| crystal | symmetry | case | method | mean outward relaxation of the nearest neighbours around the defect [Å] | maximum host-atom displacement [Å] |
|---|---|---|---|---|---|
| Nb$_{15}$In | #221 | neutral niobium-site vacancy (V$_{\mathrm{Nb}}$) (site 4 of 4), periodic cell with 32 atoms | DFT-r2SCAN | -0.024 | 0.150 |